1. monoclinic RhCrV2Ta2 (Pm, No. 6): HSE06 density of states within about 0.4 eV of the Fermi energy 0.449 states/eV per atom
2. orthorhombic GdGaO3 (Cmcm, No. 63): SevenNet-0 (machine-learned potential) bulk modulus 170 GPa
3. orthorhombic Mg2GeO4 (magnesium orthogermanate) (Cmc21, No. 36), in the Mg2SiO4 lattice: PBEsol (remark: doubtful) reciprocal of the direction-averaged inverse hole effective mass 1.312 m_0
4. NaGaTe2 (P-4m2), +1% biaxial strain in the (001) plane, other dimensions held: PBEsol median ħω of optical transitions 3.941 eV, strain energy 1.066 meV atom⁻¹, average in-plane stress (σ_xx + σ_yy)/2 (tensile > 0) 0.613 GPa
5. trigonal Sb2Te3 (antimony telluride) (P-3m1, No. 164), uniaxial strain ∥ [1-100]: +1%: rev-vdW-DF2 strain energy 0.503 meV atom⁻¹, applied uniaxial stress (σ > 0 for tension) 0.498 GPa
6. HfTe2 (P63/mmc): r2SCAN+D3(BJ) density of states within about 0.2 eV of the Fermi energy 0.170 states/eV per atom
7. monoclinic ZrMo4STe9 (Cm, No. 8): HSE06 density of states within about 0.4 eV of the Fermi energy 0.211 states/eV per atom
8. hexagonal CuMn4C2As (P-6m2, No. 187): PET-OMat-S (machine-learned potential) lowest optical phonon frequency at Γ (imaginary shown as negative) 57.98 cm⁻¹